Simulation summary

At the hybrid DFT (HSE06) level, interstitial O near the interface of orthorhombic Hf0.5Zr0.5O2(100) on amorphous Al2O3 (4.4 Å into the amorphous Al2O3 from interface 1, bonded to 3 Al at charge 0, bonded to 3 Al at charge -2, Fermi level at the VBM of orthorhombic Hf0.5Zr0.5O2, against O2 molecules) (remark: one site in one model; not converged with the cell's size; its depth differs with its charge; not checked against measurements) shows a formation energy (charge -2) of 5.84 eV.
At the r2SCAN+rVV10//rev-vdW-DF2 level, CF$_2$* on Pt(111) (remark: the same calculation in rev-vdW-DF2 missed its lab check) shows a formation energy (against HF(g), CH4(g) and H2(g)) of 1.82 eV.
According to optB88-vdW//rev-vdW-DF2, Al(CH$_3$) on Al/Rh-terminated RhAl(110) in the presence of preadsorbed phosphorus (5.9 × 10¹⁴ atoms/cm²) (1.01 nm² cell) (remark: the same calculation in rev-vdW-DF2 missed its lab check on clean surfaces; the surface itself rearranges) has a formation energy (against Al(s), CH4(g) and H2(g)) of -1.10 eV and a change in adsorption energy from the clean surface (positive if weaker) of -0.06 eV.
According to DFT (r2SCAN), O interstitial near the amorphous HfO$_2$/amorphous SiO$_2$ interface (1.3 Å into the amorphous HfO2 from interface 1, bonded to 3 Hf at charge +1, bonded to 1 Hf + 1 Si at charge -2, Fermi level at the VBM of amorphous HfO2, against O2 molecules) (remark: one site in one model; the defect moves or rebonds away from this site; not checked against measurements) has a formation energy (charge 0) of 1.19 eV.
At the optB88-vdW//rev-vdW-DF2 level, SiF$_2$I/HfSi(210) (Si termination, lattice parameters b < c < a) (remark: the same calculation in rev-vdW-DF2 missed its lab check) shows a formation energy (against HF(g), SiH4(g), HI(g) and H2(g)) of -4.99 eV.
According to RPBE//rev-vdW-DF2, Ru(PhEt) adsorbed on Ru(10-15) precovered with 13.3 O per nm² (1.35 nm² cell, PhEt: ethylbenzene) (remark: the same calculation in rev-vdW-DF2 missed its lab check on clean surfaces; the search may have missed a lower arrangement of the layer) has a formation energy (against Ru(s), CH4(g) and H2(g)) of 9.19 eV.
According to hybrid DFT (HSE06), V_Ga close to the coherent Al$_{0.5}$Ga$_{0.5}$N/GaN(0001) heterointerface, Al$_{0.5}$Ga$_{0.5}$N strained to GaN (4.1 Å into the Al0.5Ga0.5N from interface 1, the Ga face, (0001), of GaN against Al0.5Ga0.5N, at a site bonded to 4 N, Fermi level at the VBM of GaN, against α-Ga) (remark: one site in one model; a hybrid's energy for a metal is a doubtful reference; not checked against measurements) has a formation energy (charge 0) of 7.82 eV, a formation energy (charge -1) of 9.20 eV, a formation energy (charge -2) of 10.98 eV and a formation energy (charge -3) of 13.11 eV.
According to r2SCAN+rVV10//rev-vdW-DF2, Ir(cyclo[CCH2CH2CHCHCH2CH2CH])(EtCp) adsorbed on Ir(100) (remark: the same calculation in rev-vdW-DF2 missed its lab check; an adsorbate's ring lies on the surface, and has nearly left its metal) has a formation energy (against Ir(s), CH4(g) and H2(g)) of 11.84 eV.
According to r2SCAN+rVV10//rev-vdW-DF2, SiH3 adsorbed on Si-terminated PtSi(011) (axes b < a < c) precovered with 15.8 Si per nm² (1.58 nm² cell) (remark: the same calculation in rev-vdW-DF2 missed its lab check on clean surfaces; the surface itself rearranges; the layer rearranges into a lower form than its reference; the search may have missed a lower arrangement of the layer) has a formation energy (against SiH4(g) and H2(g)) of -0.84 eV and a change in adsorption energy from the clean surface (positive if weaker) of 0.20 eV.
According to r2SCAN+rVV10//rev-vdW-DF2, C(ads) on RuAl(100) (Al termination, CO precoverage 11.2 nm⁻²) (1.07 nm² cell) (remark: the same calculation in rev-vdW-DF2 missed its lab check on clean surfaces; an adsorbed state may be short-lived) has a formation energy (against CH4(g) and H2(g)) of 3.39 eV and a change in adsorption energy from the clean surface (positive if weaker) of 0.51 eV.
At the DFT (r2SCAN) level, O interstitial defect in the vicinity of the orthorhombic Hf$_{0.5}$Zr$_{0.5}$O$_2$(100)/a-SiO$_2$ interface (0.8 Å into the amorphous SiO2 from interface 2, bonded to 1 O + 1 Si at charge +2, bonded to 1 Hf + 2 Si at charge -2, Fermi level at the VBM of orthorhombic Hf0.5Zr0.5O2, against O2 molecules) (remark: one site in one model; not checked against measurements) shows a formation energy (charge +1) of -0.30 eV, a formation energy (charge 0) of 0.39 eV and a formation energy (charge -1) of 2.76 eV.
At the hybrid DFT (HSE06) level, an N vacancy near the interface of Si2N2O on Si(001) (0.2 Å into the Si from interface 1, at a site bonded to 3 Si, Fermi level at the VBM of Si, against N2 molecules) (remark: one site in one model; not checked against measurements) shows a formation energy (charge 0) of 3.83 eV and a formation energy (charge -1) of 4.59 eV.
According to DFT (r2SCAN), Cl interstitial in an amorphous In-Ga mixed oxide (In:Ga = 1:1 by moles of metal) (mean over sites, Fermi level at the conduction band minimum, against ½Cl2) (remark: a learned potential made the glass; not checked against measurements) has a formation energy (charge -1) of -0.57 eV.
At the hybrid DFT (HSE06) level, interstitial Cl in amorphous In-Ga-Zn oxide (In:Ga:Zn = 1:2:1) (at a site where it rests at charge -1 as a chloride ion, with Cl bonded to In at 2.56 Å, In at 2.68 Å, Fermi level at the conduction band minimum, against ½Cl2) (remark: a learned potential made the glass; not checked against measurements; one site in one model) shows a formation energy (charge -1) of -1.29 eV.
According to rev-vdW-DF2, Hf(cyclo[CCHCHCHCH])CpCl adsorbed on Hf/N-terminated HfN(100) (remark: this method missed its lab check) has a formation energy (against Hf(s), CH4(g), HCl(g) and H2(g)) of 5.91 eV.
At the hybrid DFT (HSE06) level, O interstitial near the amorphous HfO$_2$/amorphous InGaZn$_4$O$_7$ interface (0.5 Å into the amorphous InGaZn4O7 from interface 1, bonded to 2 O at charge +2, bonded to 2 Hf + 1 Zn at charge -2, Fermi level at the VBM of amorphous InGaZn4O7, against O2 molecules) (remark: one site in one model; includes a wider rearrangement of the stack; the defect moves or rebonds away from this site; not checked against measurements) shows a formation energy (charge -2) of 4.38 eV.
At the DFT (r2SCAN) level, O interstitial near the amorphous HfO$_2$/amorphous InGa$_3$Zn$_2$O$_8$ interface (0.4 Å into the amorphous InGa3Zn2O8 from interface 2, bonded to 1 Ga + 1 Hf + 1 O at charge 0, bonded to 1 Ga + 2 Hf + 1 Zn at charge -2, Fermi level at the VBM of amorphous InGa3Zn2O8, against O2 molecules) (remark: one site in one model; not checked against measurements) shows a formation energy (charge 0) of 0.44 eV, a formation energy (charge -1) of 1.56 eV and a formation energy (charge -2) of 2.32 eV.
According to RPBE//rev-vdW-DF2, CH$_3$CH$_2$CH$_2$CH adsorbed on Al/Cu-terminated η2-CuAl(001) (axes b < c < a) (remark: the same calculation in rev-vdW-DF2 missed its lab check) has a formation energy (against CH4(g) and H2(g)) of 3.55 eV.
According to hybrid DFT (HSE06), As_Ga near the Al$_2$O$_3$/As-terminated GaAs(001) interface (2.5 Å into the GaAs from interface 2, the lower As-terminated (001) face of GaAs against Al2O3, at a site bonded to 4 As, Fermi level at the VBM of GaAs, against grey As and α-Ga) (remark: one site in one model; a hybrid's energy for a metal is a doubtful reference; not checked against measurements) has a formation energy (charge +2) of 1.42 eV, a formation energy (charge +1) of 1.54 eV and a formation energy (charge 0) of 1.66 eV.
According to DFT (r2SCAN), As on Ga's site near the interface of HfO2 on GaAs(110) (1.1 Å into the GaAs from interface 2, the lower (110) face of GaAs against HfO2, at a site bonded to 3 As + 1 O, Fermi level at the VBM of GaAs, against grey As and α-Ga) (remark: one site in one model; includes a wider rearrangement of the stack; the defect moves or rebonds away from this site; not converged with the cell's size; not checked against measurements) has a formation energy (charge -2) of 3.34 eV, a formation energy (charge -3) of 4.52 eV and a formation energy (charge -4) of 5.73 eV.
According to HISS, Ga_Si near the Si$_3$N$_4$/GaN heterointerface on the polar faces (4.0 Å into the amorphous Si3N4 from interface 1, the Ga face, (0001), of GaN against Si3N4, at a site bonded to 4 N, Fermi level at the VBM of GaN, against α-Ga and Si) (remark: one site in one model; a hybrid's energy for a metal is a doubtful reference; not checked against measurements) has a formation energy (charge 0) of 4.26 eV and a formation energy (charge -1) of 5.32 eV.
According to HISS, H interstitial close to the Ge(001)/GeO$_2$ interface (5.0 Å into the amorphous GeO2 from interface 1, bonded to 1 O at charge +1, bonded to 1 O at charge -1, Fermi level at the VBM of Ge, against H2 molecules) (remark: one site in one model; includes a wider rearrangement of the stack; the H stays a proton, with its electrons on the stack's own atoms; not converged with the cell's size; not checked against measurements) has a formation energy (charge -1) of 1.04 eV.
At the optB88-vdW//rev-vdW-DF2 level, SiH$_2$CH$_3$ on Si-terminated tetragonal MoSi$_2$(112) with 19.4 preadsorbed Mo atoms per nm² (1.24 nm² cell) (remark: the same calculation in rev-vdW-DF2 missed its lab check on clean surfaces; the surface itself rearranges; the layer rearranges into a lower form than its reference; an adsorbed state may be short-lived) shows a formation energy (against CH4(g), SiH4(g) and H2(g)) of -2.53 eV and a change in adsorption energy from the clean surface (positive if weaker) of -1.87 eV.
According to DFT (r2SCAN), Ga on Al's site near the interface of amorphous Al2O3 on amorphous InGa3Zn2O8 (1.2 Å into the amorphous Al2O3 from interface 2, at a site bonded to 4 O, Fermi level at the VBM of amorphous InGa3Zn2O8, against α-Ga and fcc Al) (remark: one site in one model; includes a wider rearrangement of the stack; not checked against measurements) has a formation energy (charge 0) of 2.99 eV.
At the HISS level, interstitial oxygen in amorphous indium gallium zinc oxide (In:Ga:Zn = 2:1:1) (at a site where it rests at charge 0 as a peroxide ion, with O bonded to Ga at 2.05 Å, In at 2.49 Å, In at 2.60 Å, and O bonded to In at 2.15 Å, In at 2.21 Å, Fermi level at the conduction band minimum, against ½O2) (remark: a learned potential made the glass; not checked against measurements, and a related check on crystals missed; a single hole may be bound too weakly; one site in one model; a lower form of another sort isn't counted) shows a formation energy (charge -1) of 0.53 eV.
According to DFT (r2SCAN), O interstitial close to the Si(001)/HfSiO$_4$ interface (0.7 Å into the Si from interface 2, the lower (001) face of Si against HfSiO4, bonded to 2 Si at charge 0, Fermi level at the VBM of Si, against O2 molecules) (remark: one site in one model; not checked against measurements) has a formation energy (charge 0) of -3.75 eV.
According to DFT (r2SCAN), interstitial Cl in amorphous Ga-Zn oxide (Ga:Zn = 1:2) (at a site where it rests at charge -1 as a chloride ion, with Cl bonded to Zn at 2.30 Å, Zn at 2.38 Å, Fermi level at the conduction band minimum, against ½Cl2) (remark: a learned potential made the glass; not checked against measurements; one site in one model; may include the glass's own relaxation; includes a lasting rearrangement of the glass) has a formation energy (charge -1) of -1.81 eV.
At the HISS level, interstitial H in amorphous In-Sc oxide (In:Sc = 5:1) (mean over sites, Fermi level at the conduction band minimum, against ½H2) (remark: a learned potential made the glass; not checked against measurements; some of its traps are shallow in r2SCAN, and may ionise in a larger cell) shows a formation energy (charge -1) of 0.44 eV.
According to DFT (r2SCAN), interstitial H in amorphous Sn-Zn oxide (Sn:Zn = 1:1) (mean over sites, Fermi level at the conduction band minimum, against ½H2) (remark: a learned potential made the glass; not checked against measurements; some of its traps are shallow in r2SCAN, and may ionise in a larger cell) has a formation energy (charge -1) of 0.58 eV.
According to optB88-vdW//rev-vdW-DF2, CH$_3$CH(CH$_2$)O/Ti$_5$Si$_3$(0001) with mixed Si/Ti termination (remark: the same calculation in rev-vdW-DF2 missed its lab check; the program warned about an electronic state; some starts fell apart, so it may be short-lived) has a formation energy (against CH4(g), H2O(g) and H2(g)) of -0.05 eV.
At the DFT (r2SCAN) level, interstitial oxygen near the interface between amorphous SiO$_2$ and amorphous InGaZnO$_4$ in model 2 (1.9 Å into the amorphous SiO2 from interface 2, bonded to 1 O at charge +1, bonded to 1 In + 1 Si at charge -2, Fermi level at the VBM of amorphous InGaZnO4, against O2 molecules) (remark: one site in one model; includes a wider rearrangement of the stack; the defect moves or rebonds away from this site; not converged with the cell's size; not checked against measurements) shows a formation energy (charge -1) of 2.29 eV and a formation energy (charge -2) of 2.65 eV.
At the HSE06 (relaxed in HSE06) level, interstitial F in amorphous In-Ga-Zn oxide (In:Ga:Zn = 3:2:1) (at a site where it rests at charge -1 as a fluoride ion, with F bonded to In at 2.16 Å, In at 2.26 Å, Fermi level at the conduction band minimum, against ½F2) (remark: a learned potential made the glass; not checked against measurements; one site in one model) shows a formation energy (charge -1) of -3.19 eV.